Computed values

[r2SCAN] EuSi (Cmcm) (remark: metallic, and in good metals electrons carry most of the heat): bulk modulus divided by modulus of rigidity = 1.44, speed of longitudinal sound waves = 4.18 km/s, shear-wave speed c_s = 2.51 km/s, average acoustic velocity = 2.77 km/s, Debye temperature T_D = 283 K, theoretical minimum κ_L = 0.60 W m-1 K-1
[r2SCAN+rVV10] BrCl3PdRb2 (Amm2): bulk modulus divided by modulus of rigidity = 1.66, speed of longitudinal sound waves = 2.80 km/s, shear-wave speed c_s = 1.62 km/s, average acoustic velocity = 1.80 km/s, Debye temperature T_D = 168 K, theoretical minimum κ_L = 0.33 W m-1 K-1
[r2SCAN+U] Bi2Fe2Al2O9 (Pbam): bulk modulus divided by modulus of rigidity = 1.97, speed of longitudinal sound waves = 5.34 km/s, shear-wave speed c_s = 2.94 km/s, average acoustic velocity = 3.27 km/s, Debye temperature T_D = 418 K, theoretical minimum κ_L = 1.1 W m-1 K-1
[r2SCAN] PSb3Sc8Te4 (R-3m) (remark: metallic, and in good metals electrons carry most of the heat): bulk modulus divided by modulus of rigidity = 1.64, speed of longitudinal sound waves = 4.89 km/s, shear-wave speed c_s = 2.84 km/s, average acoustic velocity = 3.15 km/s, Debye temperature T_D = 322 K, theoretical minimum κ_L = 0.69 W m-1 K-1
[r2SCAN] La2O6SrZr (R3): bulk modulus divided by modulus of rigidity = 2.28, speed of longitudinal sound waves = 5.52 km/s, shear-wave speed c_s = 2.90 km/s, average acoustic velocity = 3.25 km/s, Debye temperature T_D = 383 K, theoretical minimum κ_L = 0.99 W m-1 K-1
[r2SCAN] Rh2AuSn (Fm-3m) (remark: metallic, and in good metals electrons carry most of the heat): bulk modulus divided by modulus of rigidity = 3.76, speed of longitudinal sound waves = 4.42 km/s, shear-wave speed c_s = 1.96 km/s, average acoustic velocity = 2.21 km/s, Debye temperature T_D = 261 K, theoretical minimum κ_L = 0.73 W m-1 K-1
[r2SCAN] Ca2Ge4PtRh3 (P-4m2) (remark: metallic, and in good metals electrons carry most of the heat): bulk modulus divided by modulus of rigidity = 3.61, speed of longitudinal sound waves = 4.65 km/s, shear-wave speed c_s = 2.09 km/s, average acoustic velocity = 2.36 km/s, Debye temperature T_D = 268 K, theoretical minimum κ_L = 0.72 W m-1 K-1
[r2SCAN] Ge6NNb10 (P-31m) (remark: metallic, and in good metals electrons carry most of the heat): bulk modulus divided by modulus of rigidity = 1.94, speed of longitudinal sound waves = 6.27 km/s, shear-wave speed c_s = 3.47 km/s, average acoustic velocity = 3.86 km/s, Debye temperature T_D = 457 K, theoretical minimum κ_L = 1.2 W m-1 K-1